Computed values

Calculations on LaMn12C6 (space group R-3m) with r²SCAN with spin–orbit coupling yield a magnetic anisotropy constant of -0.76 MJ/m³ and a magnetic anisotropy energy of -0.081 meV per magnetic atom.